According to DFT-r2SCAN, CaAu5Ga in I-4m2 has an electronic density of states near the Fermi level (within about 0.4 eV) of 0.327 states/eV per atom. According to r2SCAN+rVV10, Co₆HfTi₂Si₆ (cobalt hafnium titanium silicide) in Fmmm, no. 69 has a formation energy of -0.62 eV atom⁻¹.